Computed values

bare C-type (bixbyite) Y2O3(111), etch step CH2F2(g) → CH2F (on 1 O and 1 Y) + F (on 3 Y) (CH2F2 breaking its C-F bond), 1.94 nm² slab model
functional: HSE06-D3(BJ)//r2SCAN+rVV10
calculated gap of the thin slab with its surface states (before the step): 4.36 eV
highest occupied level of the slab (before the step, relative to vacuum): -6.38 eV
lowest unoccupied level of the slab (before the step, relative to vacuum): -2.01 eV
calculated gap of the thin slab with its surface states (at the transition state): 2.35 eV
calculated gap of the thin slab with its surface states (with the products adsorbed): 4.38 eV

bare rutile GeO2(110), etch step F2(g) → F (on 1 Ge) + F (on 1 O) (F2 breaking its F-F bond), 1.07 nm² cell
functional: HSE06-D3(BJ)//r2SCAN+rVV10
remark: sensitive to the slab's thickness
calculated gap of the thin slab with its surface states (before the step): 3.49 eV
highest occupied level of the slab (before the step, relative to vacuum): -9.17 eV
lowest unoccupied level of the slab (before the step, relative to vacuum): -5.68 eV
calculated gap of the thin slab with its surface states (with the products adsorbed): 3.53 eV

germanium (100) surface in the 2×1 reconstruction with one hydrogen atom at each end of every dimer, etch step (*Ge)2(*GeH)GeCl + HF(g) → (*Ge)2GeClF + *GeH2 (HF breaking the Ge-Ge dimer bond), 1.28 nm² slab model
functional: HSE06-D3(BJ)//r2SCAN+rVV10
remark: its k-points omit Γ, so the gap may be too wide
calculated gap of the thin slab with its surface states (before the step): 1.75 eV
highest occupied level of the slab (before the step, relative to vacuum): -5.42 eV
lowest unoccupied level of the slab (before the step, relative to vacuum): -3.67 eV
calculated gap of the thin slab with its surface states (at the transition state): 1.55 eV
calculated gap of the thin slab with its surface states (with the products adsorbed): 1.84 eV

Si(100)-(2×1), with one H on each dimer atom, reaction Si-H* + BCl3 → Si-Cl* + BHCl2 (ligand's swap with surface hydrogen), 1.18 nm² cell
functional: HSE06-D3(BJ)//r2SCAN+rVV10
remark: its k-points omit Γ, so the gap may be too wide
calculated gap of the thin slab with its surface states (before the step): 2.12 eV
highest occupied level of the slab (before the step, relative to vacuum): -5.50 eV
lowest unoccupied level of the slab (before the step, relative to vacuum): -3.38 eV
calculated gap of the thin slab with its surface states (at the transition state): 2.00 eV
calculated gap of the thin slab with its surface states (after the step, with any gaseous product gone): 2.10 eV
highest occupied level of the slab (after the step, with any gaseous product gone, relative to vacuum): -5.72 eV

amorphous SiO2 surface bearing 4.1 OH per square nanometer, etch step (*O)3SiF + Cl2(g) → (*O)2SiClF + *OCl (Cl2 breaking the Si-O back bond), fourfold-coordinated Si, initially 1.59 Å from F and 1.60/1.63/1.63 Å from its O neighbors, 1.63 Å bond dissociates, 1.45 nm² simulation cell
functional: HSE06-D3(BJ)//r2SCAN+rVV10
remark: one patch of a glass that a learned potential made; one site of one small amorphous model; the reference surface relaxed to a lower form; the surface is metastable, as it has a lower form
calculated gap of the thin slab with its surface states (before the step): 7.41 eV
highest occupied level of the slab (before the step, relative to vacuum): -9.22 eV
lowest unoccupied level of the slab (before the step, relative to vacuum): -1.80 eV
calculated gap of the thin slab with its surface states (with the products adsorbed): 5.51 eV

bare (110) surface of rutile SnO2, etch step *Sn + *OH + HBr(g) → *Sn-Br + H2O(g) (HBr turning OH into H2O; once the site has reacted with 1 HBr), 1.29 nm² slab model
functional: HSE06-D3(BJ)//r2SCAN+rVV10
remark: sensitive to the slab's thickness
calculated gap of the thin slab with its surface states (before the step): 2.26 eV
highest occupied level of the slab (before the step, relative to vacuum): -8.44 eV
lowest unoccupied level of the slab (before the step, relative to vacuum): -6.18 eV
calculated gap of the thin slab with its surface states (after the step, with any gaseous product gone): 2.12 eV
highest occupied level of the slab (after the step, with any gaseous product gone, relative to vacuum): -8.68 eV
lowest unoccupied level of the slab (after the step, with any gaseous product gone, relative to vacuum): -6.56 eV

bare GaSb(110), etch step *Ga + *SbH2 + HCl(g) → *Ga-Cl + SbH3(g) (HCl turning SbH2 into SbH3; once the site has reacted with 2 HCl), 1.58 nm² cell
functional: r2SCAN+rVV10
remark: its k-points omit Γ, so the gap may be too wide; the saddle covers only a later part of the step
calculated gap of the thin slab with its surface states (at the transition state): 1.25 eV

H-covered Si(001)-2×1, strained by −3.0% in its plane, neutral N atom on Si's site, 2.22 nm² cell
functional: HSE06-D3(BJ)//r2SCAN+rVV10
remark: includes a rearrangement of the surface; its k-points omit Γ, so the gap may be too wide
calculated gap of the thin slab with its surface states (with N in the third atomic layer (between the dimer rows)): 1.26 eV
highest occupied level of the slab (with N in the third atomic layer (between the dimer rows), relative to vacuum): -5.12 eV
lowest unoccupied level of the slab (with N in the third atomic layer (between the dimer rows), relative to vacuum): -3.86 eV
calculated gap of the thin slab with its surface states (with N in the third atomic layer (under a dimer row)): 1.43 eV
highest occupied level of the slab (with N in the third atomic layer (under a dimer row), relative to vacuum): -5.04 eV
lowest unoccupied level of the slab (with N in the third atomic layer (under a dimer row), relative to vacuum): -3.61 eV

(2×1) Si0.5Ge0.5(100) with one fluorine atom chemisorbed on each atom of the surface dimers, etch step (*Ge)(*Si)GeF2 + HF(g) → (*Si)GeF3 + *GeH (HF breaking the Ge-Ge back bond; once the site has reacted with 1 F2), Ge with initial-state bonds to F at 1.72 and 1.78 Å, to Si at 2.40 Å and to Ge at 2.43 Å, 2.43 Å bond cleaving, in a 1.22 nm² cell
functional: HSE06-D3(BJ)//r2SCAN+rVV10
remark: its k-points omit Γ, so the gap may be too wide; one random arrangement of the alloy
calculated gap of the thin slab with its surface states (before the step): 1.91 eV
highest occupied level of the slab (before the step, relative to vacuum): -7.39 eV
lowest unoccupied level of the slab (before the step, relative to vacuum): -5.48 eV
calculated gap of the thin slab with its surface states (at the transition state): 1.69 eV
calculated gap of the thin slab with its surface states (with the products adsorbed): 2.03 eV

hydroxylated monoclinic HfO2 (-111) with terminal and bridging OH densities of 2.3 and 2.3 nm⁻² respectively, reaction O-H* + O-SiH2(NEt2)* → (O)2SiH2* + HNEt2 (later ligand exchange; following O-H* + SiH2(NEt2)2 → O-SiH2(NEt2)* + HNEt2; the grafted Si is bonded to one O of the surface), lateral cell size 1.31 nm²
functional: r2SCAN+rVV10
remark: other bonds change too
calculated gap of the thin slab with its surface states (at the transition state): 4.29 eV
calculated gap of the thin slab with its surface states (after the step, with any gaseous product gone): 4.62 eV

amorphous Si3N4 surface bearing 4.3 fluorine atoms and 4.3 NH groups per square nanometer, etch step (*N)2SiF2 + H(g) → (*N)SiHF2 + *N• (H• breaking the Si-N back bond, from the Si side; once the site has reacted with 1 HF), 1.16 nm² cell, site where one silicon atom initially has bonds of 1.58 and 1.58 Å to fluorine and 1.72 and 1.74 Å to nitrogen and loses the 1.74 Å bond
functional: HSE06-D3(BJ)//r2SCAN+rVV10
remark: its edge-sharing tetrahedra may be unusually reactive; one patch of a glass that a learned potential made; one site of one small amorphous model; the surface is metastable, as it has a lower form
calculated gap of the thin slab with its surface states (after the step, with any gaseous product gone): 1.73 eV
highest occupied level of the slab (after the step, with any gaseous product gone, relative to vacuum): -6.96 eV
lowest unoccupied level of the slab (after the step, with any gaseous product gone, relative to vacuum): -5.22 eV

AlN(10-10) with each surface Al terminated by one F and each surface N by one H, etch step *Al + *NH2 + HBr(g) → *Al-Br + NH3(g) (HBr turning NH2 into NH3; once the site has reacted with 1 HBr), 0.93 nm² slab model
functional: HSE06-D3(BJ)//r2SCAN+rVV10
remark: the reference surface relaxed to a lower form
calculated gap of the thin slab with its surface states (before the step): 5.52 eV
highest occupied level of the slab (before the step, relative to vacuum): -8.85 eV
lowest unoccupied level of the slab (before the step, relative to vacuum): -3.32 eV

α-Al2O3(0001) hydroxylated to 15.3 bridging OH/nm², reaction O-AlH2(NMe3)* + H2O → O-AlH(OH)(NMe3)* + H2 (co-reactant's ligand exchange; following O-H* + AlH3(NMe3) → O-AlH2(NMe3)* + H2; the grafted Al is bonded to one O and one OH of the surface), lateral cell size 1.37 nm²
functional: r2SCAN+rVV10
calculated gap of the thin slab with its surface states (before the step): 5.01 eV
calculated gap of the thin slab with its surface states (at the transition state): 4.69 eV
calculated gap of the thin slab with its surface states (after the step, with any gaseous product gone): 4.54 eV

H-covered Si(001)-2×1, neutral Al atom on Si's site, 2.36 nm² cell
functional: HSE06-D3(BJ)//r2SCAN+rVV10
remark: a state is metallic, and so sensitive to the k-mesh; its electronic state is in doubt; its k-points omit Γ, so the gap may be too wide
calculated gap of the thin slab with its surface states (with Al in the fourth atomic layer (between the dimer rows)): 0.09 eV
calculated gap of the thin slab with its surface states (with Al in the ninth atomic layer): 0.15 eV
highest occupied level of the slab (with Al in the ninth atomic layer, relative to vacuum): -5.16 eV
lowest unoccupied level of the slab (with Al in the ninth atomic layer, relative to vacuum): -5.01 eV

fluorinated (111) facet of bixbyite-phase In2O3 with 3.4 bridge-bonded F per nm², etch step *InF + *O + HF(g) + HF(g) → *InF-F + *O-H + HF(g) (HF splitting its H-F bond over InF and O, with a second HF as the proton's relay), at a site with one In that starts bonded to O at 2.15, O at 2.16, O at 2.20, O at 2.25, O at 2.27 and F at 2.28 Å, 1.78 nm² cell
functional: HSE06-D3(BJ)//r2SCAN+rVV10
calculated gap of the thin slab with its surface states (before the step): 2.70 eV
highest occupied level of the slab (before the step, relative to vacuum): -7.98 eV
lowest unoccupied level of the slab (before the step, relative to vacuum): -5.27 eV
calculated gap of the thin slab with its surface states (after the step, with any gaseous product gone): 2.73 eV
highest occupied level of the slab (after the step, with any gaseous product gone, relative to vacuum): -8.14 eV
lowest unoccupied level of the slab (after the step, with any gaseous product gone, relative to vacuum): -5.42 eV

(110) face of GaP, otherwise bare, reaction CH3* + H* → CH4(g) (recombinative desorption) at two top atoms that face each other across a trough (Ga-CH3 and P-H), lateral cell size 1.25 nm²
functional: HSE06-D3(BJ)//r2SCAN+rVV10
remark: its k-points omit Γ, so the gap may be too wide
calculated gap of the thin slab with its surface states (before the step): 2.24 eV
highest occupied level of the slab (before the step, relative to vacuum): -5.83 eV
lowest unoccupied level of the slab (before the step, relative to vacuum): -3.59 eV
calculated gap of the thin slab with its surface states (at the transition state): 2.29 eV
calculated gap of the thin slab with its surface states (after the step, with any gaseous product gone): 2.34 eV
highest occupied level of the slab (after the step, with any gaseous product gone, relative to vacuum): -6.03 eV